Q: What does r²SCAN, harmonic give for CaRhH3 (#221) (element: Rh)?
A: The min ω_opt(Γ) (r2SCAN, < 0 if imaginary) is 171 cm⁻¹, the max. phonon frequency at q = 0 (r2SCAN, without NAC) is 1243 cm⁻¹, the DFT (r2SCAN) frequency of the lowest-lying period-doubling lattice mode (imaginary taken as negative) is 105 cm⁻¹, the r²SCAN minimum phonon frequency (negative if imaginary, otherwise set to 0) is 0 cm⁻¹, the upper limit of the r2SCAN phonon spectrum is 1429 cm⁻¹ and the average phonon frequency (r2SCAN) is 630 cm⁻¹.

Task: estimate the r²SCAN, harmonic result for NaCl-type gadolinium mononitride.
Answer: min ω_opt(Γ) (r2SCAN, < 0 if imaginary) 136 cm⁻¹, max. phonon frequency at q = 0 (r2SCAN, without NAC) 136 cm⁻¹, DFT (r2SCAN) frequency of the lowest-lying period-doubling lattice mode (imaginary taken as negative) 96 cm⁻¹, r²SCAN minimum phonon frequency (negative if imaginary, otherwise set to 0) 0 cm⁻¹, upper limit of the r2SCAN phonon spectrum 557 cm⁻¹ and average phonon frequency (r2SCAN) 250 cm⁻¹

Q: What does r²SCAN, harmonic give for Cs2KIrBr6 (#225) (element: Cs)?
A: The min ω_opt(Γ) (r2SCAN, < 0 if imaginary) is 11 cm⁻¹, the max. phonon frequency at q = 0 (r2SCAN, without NAC) is 217 cm⁻¹, the DFT (r2SCAN) frequency of the lowest-lying period-doubling lattice mode (imaginary taken as negative) is 13 cm⁻¹, the r²SCAN minimum phonon frequency (negative if imaginary, otherwise set to 0) is 0 cm⁻¹, the upper limit of the r2SCAN phonon spectrum is 226 cm⁻¹ and the average phonon frequency (r2SCAN) is 96 cm⁻¹.

Q: What does r²SCAN+rVV10, harmonic give for NaAuS (#63) (element: Na)?
A: The min ω_opt(Γ) (r2SCAN, < 0 if imaginary) is 42 cm⁻¹, the max. phonon frequency at q = 0 (r2SCAN, without NAC) is 347 cm⁻¹, the DFT (r2SCAN) frequency of the lowest-lying period-doubling lattice mode (imaginary taken as negative) is 24 cm⁻¹, the r²SCAN minimum phonon frequency (negative if imaginary, otherwise set to 0) is 0 cm⁻¹, the upper limit of the r2SCAN phonon spectrum is 358 cm⁻¹ and the average phonon frequency (r2SCAN) is 154 cm⁻¹.

Task: estimate the r²SCAN, harmonic result for CsCdP (#63).
Answer: min ω_opt(Γ) (r2SCAN, < 0 if imaginary) 34 cm⁻¹, max. phonon frequency at q = 0 (r2SCAN, without NAC) 340 cm⁻¹, DFT (r2SCAN) frequency of the lowest-lying period-doubling lattice mode (imaginary taken as negative) 12 cm⁻¹, r²SCAN minimum phonon frequency (negative if imaginary, otherwise set to 0) 0 cm⁻¹, highest phonon frequency calculated with r²SCAN 359 cm⁻¹ and average phonon frequency (r2SCAN) 118 cm⁻¹

Task: estimate the r²SCAN, harmonic result for Sr2AlSbO6 (I4/m) (element: Sb).
Answer: min ω_opt(Γ) (r2SCAN, < 0 if imaginary) 17 cm⁻¹, max. phonon frequency at q = 0 (r2SCAN, without NAC) 817 cm⁻¹, DFT (r2SCAN) frequency of the lowest-lying period-doubling lattice mode (imaginary taken as negative) 74 cm⁻¹, r²SCAN minimum phonon frequency (negative if imaginary, otherwise set to 0) 0 cm⁻¹, upper limit of the r2SCAN phonon spectrum 817 cm⁻¹ and average phonon frequency (r2SCAN) 348 cm⁻¹

Task: estimate the r²SCAN, harmonic result for HfAuAl (#186) (element: Au).
Answer: min ω_opt(Γ) (r2SCAN, < 0 if imaginary) 84 cm⁻¹, max. phonon frequency at q = 0 (r2SCAN, without NAC) 312 cm⁻¹, DFT (r2SCAN) frequency of the lowest-lying period-doubling lattice mode (imaginary taken as negative) 59 cm⁻¹, r²SCAN minimum phonon frequency (negative if imaginary, otherwise set to 0) 0 cm⁻¹, upper limit of the r2SCAN phonon spectrum 332 cm⁻¹ and average phonon frequency (r2SCAN) 168 cm⁻¹

Task: estimate the r²SCAN, harmonic result for ThAu2Al2 (#139) (element: Au).
Answer: min ω_opt(Γ) (r2SCAN, < 0 if imaginary) 59 cm⁻¹, max. phonon frequency at q = 0 (r2SCAN, without NAC) 300 cm⁻¹, DFT (r2SCAN) frequency of the lowest-lying period-doubling lattice mode (imaginary taken as negative) 48 cm⁻¹, r²SCAN minimum phonon frequency (negative if imaginary, otherwise set to 0) 0 cm⁻¹, upper limit of the r2SCAN phonon spectrum 316 cm⁻¹ and average phonon frequency (r2SCAN) 157 cm⁻¹

Task: estimate the r²SCAN, harmonic result for CdZn(CO3)2 (#2).
Answer: min ω_opt(Γ) (r2SCAN, < 0 if imaginary) 85 cm⁻¹, max. phonon frequency at q = 0 (r2SCAN, without NAC) 1502 cm⁻¹, DFT (r2SCAN) frequency of the lowest-lying period-doubling lattice mode (imaginary taken as negative) 58 cm⁻¹, r²SCAN minimum phonon frequency (negative if imaginary, otherwise set to 0) 0 cm⁻¹, upper limit of the r2SCAN phonon spectrum 1565 cm⁻¹ and average phonon frequency (r2SCAN) 544 cm⁻¹

Task: estimate the r²SCAN+rVV10, harmonic result for Re3SnAs6 (#166) (element: Sn).
Answer: min ω_opt(Γ) (r2SCAN, < 0 if imaginary) 73 cm⁻¹, max. phonon frequency at q = 0 (r2SCAN, without NAC) 273 cm⁻¹, DFT (r2SCAN) frequency of the lowest-lying period-doubling lattice mode (imaginary taken as negative) 70 cm⁻¹, r²SCAN minimum phonon frequency (negative if imaginary, otherwise set to 0) 0 cm⁻¹, upper limit of the r2SCAN phonon spectrum 282 cm⁻¹ and average phonon frequency (r2SCAN) 189 cm⁻¹

Task: estimate the r²SCAN, harmonic result for LaRe4Ge2 (#141) (element: Ge).
Answer: min ω_opt(Γ) (r2SCAN, < 0 if imaginary) 49 cm⁻¹, max. phonon frequency at q = 0 (r2SCAN, without NAC) 249 cm⁻¹, DFT (r2SCAN) frequency of the lowest-lying period-doubling lattice mode (imaginary taken as negative) 32 cm⁻¹, r²SCAN minimum phonon frequency (negative if imaginary, otherwise set to 0) 0 cm⁻¹, upper limit of the r2SCAN phonon spectrum 265 cm⁻¹ and average phonon frequency (r2SCAN) 160 cm⁻¹

Task: estimate the r²SCAN, harmonic result for RbIr2P2 (I4/mmm) (element: Ir).
Answer: min ω_opt(Γ) (r2SCAN, < 0 if imaginary) 69 cm⁻¹, max. phonon frequency at q = 0 (r2SCAN, without NAC) 427 cm⁻¹, DFT (r2SCAN) frequency of the lowest-lying period-doubling lattice mode (imaginary taken as negative) 28 cm⁻¹, r²SCAN minimum phonon frequency (negative if imaginary, otherwise set to 0) 0 cm⁻¹, upper limit of the r2SCAN phonon spectrum 427 cm⁻¹ and average phonon frequency (r2SCAN) 200 cm⁻¹